DFT results

K2Li4BiSb (space group Pmm2), -1.5% uniaxial strain along [001]
functional: DFT (PBEsol)
lowest zone-center optical phonon frequency (negative if imaginary): 62.67 cm-1

BaAuZn3 (space group I4mm)
functional: PET-MAD-S 1.6 (machine-learned potential)
lowest zone-center optical phonon frequency (negative if imaginary): 58.99 cm-1